Simulation summary

When a (10-10)-oriented surface of CdCo2F6 (space group P-31m) (17.9 Å thick film) is calculated with HSE06, the mean distance to the closest neighbouring atom is 2.034 angstrom, the slab thickness d between the centres of the outermost atoms is 17.09 angstrom and the smallest interatomic separation is 1.891 angstrom.
We ran r2SCAN on the (111) surface of Pd3Ag (space group Pm-3m) (11.3 Å film) and found that its mean distance to the closest neighbouring atom is 2.771 angstrom, its slab thickness d between the centres of the outermost atoms is 9.298 angstrom and its smallest interatomic separation is 2.763 angstrom.
We ran r2SCAN on a (100)-oriented surface of LaNiSiN (space group P4/nmm) (7.6 Å thick film) and found that its mean distance to the closest neighbouring atom is 2.058 angstrom, its slab thickness d between the centres of the outermost atoms is 5.884 angstrom and its smallest interatomic separation is 1.768 angstrom.
When a (100)-oriented surface of CsK2OsO4 (space group I-4m2) (6.4 Å thick film) is calculated with r2SCAN, the mean distance to the closest neighbouring atom is 2.169 angstrom, the slab thickness d between the centres of the outermost atoms is 4.637 angstrom and the smallest interatomic separation is 1.803 angstrom.
We ran r2SCAN on the (0001) surface of Co3PtNi3 (space group P63/m) (4.1 Å film) and found that its mean distance to the closest neighbouring atom is 2.433 angstrom, its slab thickness d between the centres of the outermost atoms is 2.404 angstrom and its smallest interatomic separation is 2.404 angstrom.
When a (100)-oriented surface of YMnSiN (space group P4/nmm) (5.4 Å thick film) is calculated with PBEsol, the mean distance to the closest neighbouring atom is 2.006 angstrom, the slab thickness d between the centres of the outermost atoms is 3.869 angstrom and the smallest interatomic separation is 1.731 angstrom.
We ran r2SCAN on a (110)-oriented surface of Cu2O3 (space group Fdd2) (7.5 Å thick film) and found that its mean distance to the closest neighbouring atom is 1.738 angstrom, its slab thickness d between the centres of the outermost atoms is 6.490 angstrom and its smallest interatomic separation is 1.356 angstrom.
When a (010)-oriented surface of BeZnSe2 (space group Pmc21) (13.2 Å thick film) is calculated with HSE06, the mean distance to the closest neighbouring atom is 2.288 angstrom, the slab thickness d between the centres of the outermost atoms is 11.24 angstrom and the smallest interatomic separation is 2.252 angstrom.
We ran r2SCAN on the (110) surface of Nb4Mo (space group I4/m) (15.4 Å film) and found that its mean distance to the closest neighbouring atom is 2.736 angstrom, its slab thickness d between the centres of the outermost atoms is 14.03 angstrom and its smallest interatomic separation is 2.581 angstrom.
When a thin (100)-oriented layer of Ba3Al2Sn2 (thickness ~11 Å, Ga replacing the outermost Al atoms) is calculated with PBEsol, the mean distance to the closest neighbouring atom is 3.027 angstrom, the z_max − z_min of the atomic positions is 9.473 angstrom and the nearest-neighbour distance from a substitution site to the rest of the slab is 2.751 angstrom.
When a (001)-oriented surface of ullmannite (NiSbS) (11.7 Å thick film) is calculated with r2SCAN, the mean distance to the closest neighbouring atom is 2.380 angstrom, the slab thickness d between the centres of the outermost atoms is 10.53 angstrom and the smallest interatomic separation is 2.277 angstrom.
We ran r2SCAN on the (001) surface of TaNO (space group C2/m) (12.8 Å film) and found that its mean distance to the closest neighbouring atom is 1.936 angstrom, its slab thickness d between the centres of the outermost atoms is 11.13 angstrom and its smallest interatomic separation is 1.872 angstrom.
When a (001)-oriented surface of Fe5Co6Al (space group Immm) (6.0 Å thick film) is calculated with PBEsol, the mean distance to the closest neighbouring atom is 2.396 angstrom, the slab thickness d between the centres of the outermost atoms is 4.009 angstrom and the smallest interatomic separation is 2.370 angstrom.
When a (11-20)-oriented surface of In2GaNSb2 (space group P3m1) (10.3 Å thick film) is calculated with r2SCAN, the mean distance to the closest neighbouring atom is 2.405 angstrom, the slab thickness d between the centres of the outermost atoms is 9.727 angstrom and the smallest interatomic separation is 2.083 angstrom.
We ran HSE06 on a (11-20)-oriented surface of Cd2Zn2Se3Te (space group R3m) (8.4 Å thick film) and found that its mean distance to the closest neighbouring atom is 2.517 angstrom, its slab thickness d between the centres of the outermost atoms is 6.960 angstrom and its smallest interatomic separation is 2.402 angstrom.
We ran HSE06 on the (001) surface of SnSSe (space group F-43m) (10.6 Å film) and found that its mean distance to the closest neighbouring atom is 2.570 angstrom, its slab thickness d between the centres of the outermost atoms is 8.498 angstrom and its smallest interatomic separation is 2.484 angstrom.
When a (110)-oriented surface of Ru4CuAl5 (space group P4/mmm) (8.5 Å thick film) is calculated with r2SCAN, the mean distance to the closest neighbouring atom is 2.533 angstrom, the slab thickness d between the centres of the outermost atoms is 6.573 angstrom and the smallest interatomic separation is 2.466 angstrom.
We ran r2SCAN on a (100)-oriented surface of CoNi4Cu5 (space group C2/m) (6.2 Å thick film) and found that its mean distance to the closest neighbouring atom is 2.398 angstrom, its slab thickness d between the centres of the outermost atoms is 4.898 angstrom and its smallest interatomic separation is 2.325 angstrom.
When a (100)-oriented surface of Ru2Co3 (space group C2/m) (10.9 Å thick film) is calculated with r2SCAN, the mean distance to the closest neighbouring atom is 2.504 angstrom, the slab thickness d between the centres of the outermost atoms is 9.964 angstrom and the smallest interatomic separation is 2.486 angstrom.
When a (100)-oriented surface of Hf2IrSi2 (space group P4/mbm) (12.4 Å thick film) is calculated with r2SCAN, the mean distance to the closest neighbouring atom is 2.540 angstrom, the slab thickness d between the centres of the outermost atoms is 11.42 angstrom and the smallest interatomic separation is 2.381 angstrom.
When a (110)-oriented surface of Co2Pd3Ni4 (space group C2/m) (10.2 Å thick film) is calculated with r2SCAN, the mean distance to the closest neighbouring atom is 2.445 angstrom, the slab thickness d between the centres of the outermost atoms is 9.806 angstrom and the smallest interatomic separation is 2.346 angstrom.
We ran r2SCAN on a (010)-oriented surface of In3AlN2As2 (space group Cm) (3.6 Å thick film) and found that its mean distance to the closest neighbouring atom is 2.085 angstrom, its slab thickness d between the centres of the outermost atoms is 3.755 angstrom and its smallest interatomic separation is 1.781 angstrom.
When a (100)-oriented surface of NbAs2 (space group C2/m) (12.2 Å thick film) is calculated with r2SCAN, the mean distance to the closest neighbouring atom is 2.619 angstrom, the slab thickness d between the centres of the outermost atoms is 10.71 angstrom and the smallest interatomic separation is 2.538 angstrom.
When a (001)-oriented surface of NiTi (space group P21/m) (4.6 Å thick film) is calculated with r2SCAN, the mean distance to the closest neighbouring atom is 2.497 angstrom, the slab thickness d between the centres of the outermost atoms is 2.494 angstrom and the smallest interatomic separation is 2.497 angstrom.
When the (100) surface of Ba2AuSe (space group Cmcm) (11.3 Å film) is calculated with r2SCAN, the mean distance to the closest neighbouring atom is 3.172 angstrom, the slab thickness d between the centres of the outermost atoms is 9.020 angstrom and the smallest interatomic separation is 3.093 angstrom.
We ran HSE06 on a (100)-oriented surface of ScSeS (space group P-1) (14.9 Å thick film) and found that its mean distance to the closest neighbouring atom is 2.448 angstrom, its slab thickness d between the centres of the outermost atoms is 13.79 angstrom and its smallest interatomic separation is 2.378 angstrom.
When the (110) surface of Sr3Al2Ge4 (space group C2/m) (15.8 Å film) is calculated with r2SCAN, the mean distance to the closest neighbouring atom is 2.740 angstrom, the slab thickness d between the centres of the outermost atoms is 14.88 angstrom and the smallest interatomic separation is 2.499 angstrom.
When a (100)-oriented surface of ordered W0.5Mo0.5C (space group Imm2) (4.3 Å thick film) is calculated with r2SCAN, the mean distance to the closest neighbouring atom is 2.073 angstrom, the slab thickness d between the centres of the outermost atoms is 2.711 angstrom and the smallest interatomic separation is 2.031 angstrom.
We ran r2SCAN on a (110)-oriented surface of Ti4Nb4Rh (space group I4/mmm) (13.6 Å thick film) and found that its mean distance to the closest neighbouring atom is 2.677 angstrom, its slab thickness d between the centres of the outermost atoms is 11.43 angstrom and its smallest interatomic separation is 2.562 angstrom.
We ran r2SCAN on the (110) surface of Co4NiAl5 (space group P4/mmm) (8.0 Å film) and found that its mean distance to the closest neighbouring atom is 2.410 angstrom, its slab thickness d between the centres of the outermost atoms is 6.224 angstrom and its smallest interatomic separation is 2.357 angstrom.
We ran HSE06 on a (11-20)-oriented surface of BaGeOsO6 (space group P312) (5.2 Å thick film) and found that its mean distance to the closest neighbouring atom is 1.875 angstrom, its slab thickness d between the centres of the outermost atoms is 6.311 angstrom and its smallest interatomic separation is 1.652 angstrom.
When a (110)-oriented surface of Sc4ZrNi5 (space group P4/mmm) (6.6 Å thick film) is calculated with r2SCAN, the mean distance to the closest neighbouring atom is 2.620 angstrom, the slab thickness d between the centres of the outermost atoms is 4.600 angstrom and the smallest interatomic separation is 2.511 angstrom.